Computed values

With r2SCAN+rVV10, we obtain for Hf(CN2)2 (space group Pnnm) (remark: without LO-TO splitting) a top optical phonon of 2317 cm-1. With r2SCAN+D4, we obtain for AgIO3 (space group Pbca) (remark: without LO-TO splitting) a top optical phonon of 771 cm-1. With r2SCAN, we obtain for lacroixite (NaAlPO₄F) (remark: without LO-TO splitting) a top optical phonon of 1111 cm-1. With r2SCAN+rVV10, we obtain for Sn₂BiNaTe₄ (space group C2/m) (remark: without LO-TO splitting) a top optical phonon of 149 cm-1. With r2SCAN, we obtain for LaSbSiO₆ (space group P312) (remark: without LO-TO splitting) a top optical phonon of 735 cm-1. Calculations on ZrSrN₂ (space group R3̄m) with r2SCAN (remark: without LO-TO splitting) yield a top optical phonon of 598 cm-1. Calculations on NaCuHfSe3 (space group Cmcm) with r2SCAN+rVV10 (remark: without LO-TO splitting) yield a top optical phonon of 223 cm-1. With r2SCAN+rVV10, we obtain for spinel MgSc2Se4 (space group Fd-3m) (remark: without LO-TO splitting) a top optical phonon of 303 cm-1. With r2SCAN, we obtain for rhombohedral TaBiBa₂O₆ (remark: without LO-TO splitting) a top optical phonon of 775 cm-1. Calculations on Hg₂I₃Br (space group Cm) with r2SCAN+rVV10 (remark: without LO-TO splitting) yield a top optical phonon of 219 cm-1. Calculations on Pb₂RbIO₆ (space group R3) with r2SCAN+rVV10 (remark: without LO-TO splitting) yield a top optical phonon of 671 cm-1. With PBEsol, we obtain for Na₃AlP₂O₈ (space group R3) (remark: without LO-TO splitting) a top optical phonon of 1206 cm-1. Calculations on VReO6 (space group C2) with r2SCAN (remark: without LO-TO splitting) yield a top optical phonon of 1040 cm-1. With r2SCAN, we obtain for ThSe2 (space group Pnma) (remark: without LO-TO splitting) a top optical phonon of 201 cm-1. Calculations on RbIO₃ (space group R3m) with r2SCAN (remark: without LO-TO splitting) yield a top optical phonon of 754 cm-1. Calculations on ZrLi₂Rb₂Te₄ (space group Ibam) with r2SCAN (remark: without LO-TO splitting) yield a top optical phonon of 331 cm-1.